Simulation summary

| Compound | Symmetry | System | Functional | Remark | Result |
|---|---|---|---|---|---|
| (100)-oriented Ag3AsS4 surface | Pmn2_1 | slab thickness = 3.9 Å | r2SCAN+D3(BJ)-ATM | - | VBM depth below vacuum 5.63 eV |
| SrMnNiAs2 | I-4m2 | (100) surface, 8.0 Å film | DFT-PBEsol | - | surface energy per unit area 1.03 J/m^2 |
| WRu3Al2 | - | film with its surfaces parallel to the (110) planes, film thickness ~8 Å, {110}-oriented with respect to the parent cubic axes, Ga in place of the outermost Al | DFT-PBEsol | - | DOS near EF (about ±0.2 eV) 0.687 states/eV per atom |
| In5AlAs6 | P3m1 | neutral arsenic on the indium site (As_In) (site 5 of 5), 36-site supercell, all Δμ = 0 relative to the elemental phases | DFT-r2SCAN | - | defect formation energy 2.06 eV |
| La5Sn3O | P6_3/mcm | bismuth-on-tin substitution (Bi_Sn), substituted fraction x = 1/12 | DFT-r2SCAN | - | DOS near EF (about ±0.4 eV) 0.560 states/eV per atom |
| Sr2TiRuO6 | Fm-3m | neutral vacancy on the ruthenium sublattice (V_Ru), 40-site supercell, all Δμ = 0 relative to the elemental phases | DFT (LDA) | doubtful: it includes the strain energy of another functional's geometry | defect formation energy 5.76 eV |
| RbZn2BO3Br2 | R32 | gallium-on-zinc substitution (Ga_Zn), substituted fraction x = 1/8 | r2SCAN+D3(BJ)-ATM | doubtful: the result may have an error that comes from the set-up or the analysis | maximum site-projected spin moment 0.202 μ_B |
| GeSi12C3 | P1 | neutral vacancy on the silicon sublattice (V_Si) (site 6 of 12), 32-site supercell, all Δμ = 0 relative to the elemental phases | DFT-r2SCAN | - | defect formation energy 1.84 eV |
| Sr2CuO3 | Immm | phosphorus-on-oxygen substitution (P_O) (next to 2 Cu), substituted fraction x = 1/15 | HISS | doubtful: the cells may be in different spin or electronic states, so their differences needn't come from the stated change | DOS near EF (about ±0.4 eV) 0.007 states/eV per atom |
| ScPd | Pm-3m | silver-on-palladium substitution (Ag_Pd), Ag doping level: 3.12% | DFT-r2SCAN | - | DOS near EF (about ±0.4 eV) 0.652 states/eV per atom |
| (100)-oriented Zr3Al2 surface | P4_2/mnm | slab thickness = 11.4 Å | vdW-DF2 | - | work function φ 3.92 eV |
| TeBr4 | P-1 | neutral Te vacancy, 30-atom cell, Br-rich | PET-OMat-S+D3(BJ) (machine-learned potential) | - | defect formation energy -0.79 eV |
| NbRuCu | I4mm | tantalum-on-niobium substitution (Ta_Nb), substituted fraction x = 1/9 | r2SCAN+SOC | - | DOS near EF (about ±0.4 eV) 0.613 states/eV per atom |
| In3Ga2P4As | Cm | lead-on-gallium substitution (Pb_Ga) (site 2 of 2), substituted fraction x = 1/6 | r2SCAN+SOC | doubtful: it includes the strain energy of another functional's geometry | ΔE_sub 1.89 eV |
| MoRhCo2 | P3m1 | - | DFT-HSE06 | - | calculated band-gap energy 0.00 eV |
| LaScO3 | P-6m2 | magnesium-on-scandium substitution (Mg_Sc), substituted fraction x = 1/12 | DFT-r2SCAN | - | a-axis lattice constant 5.974 Å; cell length c 3.017 Å; average distance from the dopant site to its 6 nearest neighbors 2.221 Å; ΔV/V (per-atom volumes) 0.042 % |